Within PBE0-D3(BJ)//ωB97X-D3(BJ), dissociative electron capture by gaseous GeF4(PH3) to give GeF3(PH3) + F⁻ (remark: not checked against measurements) is found to have a thermochemical threshold Eth(0 K) of 1.66 eV.

The etch step (*Si)(*SiH)2Si(OH) + HF(g) → (*Si)(*SiH)SiF(OH) + *SiH2 (HF breaking the Si-Si chain bond) on slab of Si(110) whose top-layer atoms are each capped with one H (1.25 nm² supercell) was studied in rev-vdW-DF2//r²SCAN+rVV10 (remark: not checked against measurements), where its energy change on adsorption of the intact reactant (negative if bound) equals -0.43 eV and its product energy minus the sum of the isolated reactant energies equals -0.14 eV.

Within PBEsol, substitutional S (W site) at the 1/2⟨111⟩ dislocation of edge character in wolfram [Im-3m] (b = 1/2⟨111⟩, line direction ⟨112⟩, slip plane (110), defect spacing of 7.7 Å along the line) (remark: the same calculation in r2SCAN missed its lab check) is found to have an Eb to the dislocation, positive if attractive of 2.16 eV.

the reaction Pt(MeCp)(CH3)* → Pt(CH3)* + (MeCp)* on Si-terminated PtSi(011) (axes b < a < c) was studied in rev-vdW-DF2 (remark: this method missed its lab check; the saddle has no imaginary mode on a rigid slab), where its activation barrier relative to the adsorbed reactant equals 0.15 eV.

Within r2SCAN, an In atom (bonded to 5 O; to 6 O without the defect; 2.35 Å from the defect) at an O vacancy (charge 0; the missing O was bonded to 3 In; nearest metals In at 1.4 Å, In at 2.1 Å, In at 2.4 Å, In at 3.3 Å and In at 3.3 Å) in amorphous indium zinc oxide with an atomic In:Zn ratio of 2:1 (remark: such values missed their lab check, which had only other elements; a learned potential made the glass; the sign means little, as η is near 1) is found to have a ¹¹⁵In quadrupole coupling C_Q (eQV_zz/h) of 185 MHz and an electric field gradient asymmetry parameter of 0.98.

Within binary-encounter-Bethe (BEB) theory on Hartree-Fock orbitals with an ωB97M-V threshold, gaseous VOCl3 (name: trichlorooxovanadium) (remark: not checked against measurements; Hartree-Fock's electronic state may differ from DFT's) is found to have a peak value of the total electron ionisation cross-section Q_ion of 12.4 Å² and an electron energy at the peak of the ionisation cross section of 80 eV.

Within harmonic transition-state theory on r²SCAN+rVV10//rev-vdW-DF2, the reaction CpH* → (Cp)* + H* on Si-terminated CoSi2(111) (remark: the same calculation in rev-vdW-DF2 missed its lab check on barriers) is found to have a log10 of the rate constant of the forward reaction in s⁻¹ at 200 °C of 4.0, a log10 of the rate constant of the forward reaction in s⁻¹ at 300 °C of 5.9, a log10 of the rate constant of the forward reaction in s⁻¹ at 400 °C of 7.3, a log10 of the reverse rate coefficient in s⁻¹ per surface site at 300 °C, for unit coverages of the reacting species of 4.1 and a base-10 logarithm of the reactive sticking coefficient at 300 °C of -1.0.

Within r2SCAN, an In atom (bonded to 6 O; to 5 O without the defect; 3.95 Å from the defect) at an O vacancy holding two H (charge 0; as two H on metals; the missing O was bonded to 1 Ga and 2 Zn; nearest metals Zn at 1.5 Å, Zn at 2.7 Å, Zn at 2.8 Å, Zn at 3.5 Å and Ga at 3.5 Å) in InGaZnO4 (amorphous) (remark: not checked against measurements; a learned potential made the glass; the structure isn't a minimum in HSE06; includes a lasting rearrangement of the glass; with the core hole its sign may differ) is found to have an In 1s BE shift (initial state only) vs. mean In BE of the defect-free film of -0.04 eV and a defect-induced initial-state shift in the In 1s binding energy of the same atom of 0.02 eV.

Within rev-vdW-DF2//r²SCAN+rVV10, the reaction N-H* + HfCp(NMe2)3 → N-Hf(C5H5)(NMe2)2* + HNMe2 (HfCp(NMe2)3 = (cyclopentadienyl)tris(dimethylamido)hafnium) at a full inhibitor layer of pivalic acid (bound by tBuCOOH + NH2* → C5H9O2* + NH3; 3.4 per nm²), less one molecule per cell, on amorphous Si3N4 with 4.3×10¹⁴ cm⁻² NH2 and 4.3×10¹⁴ cm⁻² NH (1.16 nm² surface unit cell) (remark: not checked against measurements; from a constrained structure, not a true saddle; its edge-sharing tetrahedra may be unusually reactive; one patch of a glass that a learned potential made; the slab has a lower form) is found to have an ETS relative to the separated reactants of 3.38 eV, an activation barrier from the adsorbed state of 4.14 eV and a ΔETS = ETS(with inhibitor) − ETS(without inhibitor), best site on each surface of 3.68 eV.

dissociative electron capture by gaseous RuI2(CO)4 to give RuI(CO)4 + I⁻ was studied in B2GP-PLYP-D3(BJ)//ωB97X-D3(BJ) (remark: not checked against measurements), where its thermochemical threshold Eth(0 K) equals -0.67 eV.

the aqueous species Al(C2H4O7P2)(H2O)4⁻ (octahedral, singlet, ligand bound by 2 phosphoryl O, protonated at alcohol O; ligand, in any protonation state: 1-hydroxyethane-1,1-diphosphonate) was studied in B3LYP-D4/C-PCM with 12 explicit outer waters, where its mean Al–O_phosphoryl distance equals 1.856 Å, its average Al–OH₂ bond length equals 1.943 Å, its number of H-bonds donated to outer-shell waters equals 6 and its number of HOH···solute hydrogen bonds from the outer waters equals 9.

Within harmonic transition-state theory on r²SCAN+rVV10//rev-vdW-DF2, the reaction Zn(acac)* → Zn* + acac* on Ir(111) (acac: acetylacetonate) (remark: the same calculation in rev-vdW-DF2 missed its lab check on barriers) is found to have a log10 of the rate constant of the forward reaction in s⁻¹ at 200 °C of 5.6, a log10 of the rate constant of the forward reaction in s⁻¹ at 300 °C of 7.1, a log10 of the rate constant of the forward reaction in s⁻¹ at 400 °C of 8.1 and a log10 of the reverse rate coefficient in s⁻¹ per surface site at 300 °C, for unit coverages of the reacting species of 10.1.